Computed values

SrPbTi2O6 (Pmm2), at 16 GPa / DFT-PBE / a-axis lattice constant: 3.851 angstrom / cell length b: 7.708 angstrom / lattice parameter c: 3.861 angstrom / density: 7.050 g cm⁻³ / average nearest-neighbor distance ⟨d_NN⟩: 2.052 angstrom / shortest Ti–neighbor distance in the first coordination shell: 1.877 angstrom
Ta3Zr2NbN3 (Cm) / DFT-r2SCAN / a-axis lattice constant: 5.411 angstrom / cell length b: 9.321 angstrom / lattice parameter c: 5.035 angstrom / density: 11.25 g cm⁻³ / average nearest-neighbor distance ⟨d_NN⟩: 2.175 angstrom / angle β between the conventional lattice vectors a and c: 90.39 deg
Ru2IrAg (C2/m) / DFT-PBEsol / a-axis lattice constant: 9.023 angstrom / cell length b: 2.712 angstrom / lattice parameter c: 4.736 angstrom / density: 14.60 g cm⁻³ / average nearest-neighbor distance ⟨d_NN⟩: 2.646 angstrom / angle β between the conventional lattice vectors a and c: 99.61 deg
Sn3HfF10 (Pmmm), at 6 gigapascals / DFT-PBE / a-axis lattice constant: 3.707 angstrom / cell length b: 6.646 angstrom / lattice parameter c: 7.445 angstrom / density: 6.561 g cm⁻³ / average nearest-neighbor distance ⟨d_NN⟩: 2.294 angstrom / shortest Hf–neighbor distance in the first coordination shell: 2.058 angstrom
W2MoS6O3 (Cmmm), at 1 gigapascals / DFT-PBEsol / a-axis lattice constant: 9.071 angstrom / cell length b: 15.72 angstrom / lattice parameter c: 3.763 angstrom / density: 4.358 g cm⁻³ / average nearest-neighbor distance ⟨d_NN⟩: 2.108 angstrom / shortest O–neighbor distance in the first coordination shell: 1.881 angstrom
TaMoSe4 (P-6m2), -1.5% biaxial strain in the (0001) plane / PBE+D3(BJ) / a-axis lattice constant: 3.303 angstrom / lattice parameter c: 12.72 angstrom / density: 8.189 g cm⁻³ / average nearest-neighbor distance ⟨d_NN⟩: 2.552 angstrom / shortest Ta–neighbor distance in the first coordination shell: 2.572 angstrom / distance from Ta to its farthest first-shell neighbor: 2.572 angstrom
ordered Ge0.75Si0.25O2 (R-3), under biaxial strain of +2.4% in the (0001) plane / DFT-PBEsol / a-axis lattice constant: 6.695 angstrom / lattice parameter c: 8.062 angstrom / density: 5.953 g cm⁻³ / average nearest-neighbor distance ⟨d_NN⟩: 1.885 angstrom / shortest O–neighbor distance in the first coordination shell: 1.854 angstrom / distance from O to its farthest first-shell neighbor: 1.984 angstrom
ordered Cd0.75Zn0.25Se (Pm), at 4 gigapascals / DFT-PBEsol / a-axis lattice constant: 6.787 angstrom / cell length b: 4.113 angstrom / lattice parameter c: 7.176 angstrom / density: 5.956 g cm⁻³ / average nearest-neighbor distance ⟨d_NN⟩: 2.489 angstrom / shortest Zn–neighbor distance in the first coordination shell: 2.398 angstrom
La2Y2Si3 (P-6m2), at 4.5 GPa / DFT-r2SCAN / a-axis lattice constant: 4.681 angstrom / lattice parameter c: 10.82 angstrom / density: 4.366 g cm⁻³ / average nearest-neighbor distance ⟨d_NN⟩: 2.722 angstrom / shortest Y–neighbor distance in the first coordination shell: 2.703 angstrom / distance from Y to its farthest first-shell neighbor: 2.962 angstrom
HgF2 (mercuric fluoride) (P4_2/mnm) / PBE+D3(BJ) / a-axis lattice constant: 5.038 angstrom / density: 7.548 g cm⁻³
MnCoPd2 (Pmmm), under biaxial strain of -1.2% in the (100) plane / DFT-PBE / a-axis lattice constant: 2.797 angstrom / cell length b: 3.677 angstrom / lattice parameter c: 5.400 angstrom / density: 9.768 g cm⁻³ / average nearest-neighbor distance ⟨d_NN⟩: 2.658 angstrom / shortest Mn–neighbor distance in the first coordination shell: 2.691 angstrom
Co2CuAl (P3m1) / DFT-PBE / a-axis lattice constant: 2.617 angstrom / lattice parameter c: 8.144 angstrom / density: 7.163 g cm⁻³ / average nearest-neighbor distance ⟨d_NN⟩: 2.489 angstrom
ordered NbS0.25Se1.75 (P3m1), under biaxial strain of -3% in the (0001) plane / PBE+D3(BJ) / a-axis lattice constant: 3.301 angstrom / lattice parameter c: 24.62 angstrom / density: 6.836 g cm⁻³ / average nearest-neighbor distance ⟨d_NN⟩: 2.550 angstrom / shortest Nb–neighbor distance in the first coordination shell: 2.449 angstrom / distance from Nb to its farthest first-shell neighbor: 2.579 angstrom
SnGeO4 (I-4m2) / DFT-PBE / a-axis lattice constant: 3.911 angstrom / lattice parameter c: 9.799 angstrom / density: 5.657 g cm⁻³ / average nearest-neighbor distance ⟨d_NN⟩: 1.945 angstrom
Sn5STe4 (I4/mmm) / DFT-PBE / a-axis lattice constant: 4.470 angstrom / lattice parameter c: 31.46 angstrom / density: 6.003 g cm⁻³ / average nearest-neighbor distance ⟨d_NN⟩: 3.068 angstrom
GaAl2BN4 (Pm) / DFT-PBE / a-axis lattice constant: 4.879 angstrom / cell length b: 3.033 angstrom / lattice parameter c: 5.255 angstrom / density: 4.068 g cm⁻³ / average nearest-neighbor distance ⟨d_NN⟩: 1.747 angstrom / angle β between the conventional lattice vectors a and c: 90.62 deg